Calculations on Mn on Hf's site in monoclinic HfO2 (P21/c) (in its lowest form at each charge) with DD-r2SCAN (remark: not checked against measurements) yield a relaxation volume ΔV_rel of the -1 charge state, Fermi energy at the valence band edge of 0.4 Å^3 and a charge-state -1 relaxation volume, Fermi level pinned to the conduction band edge of -0.8 Å^3.